Simulation summary

Nb3W2Al (P4/mmm)
functional: r2SCAN meta-GGA
DOS within ~0.2 eV of EF: 0.548 states/eV per atom
unscreened plasma energy averaged over polarisation directions: 3.706 eV
unscreened plasma energy in the basal plane: 3.677 eV
Drude plasma energy ħω_p along the c axis: 3.762 eV
product of resistivity and electron mean free path, averaged over directions: 15.37 10⁻¹⁶ Ω m²
resistivity–mean free path product in the basal plane: 15.90 10⁻¹⁶ Ω m²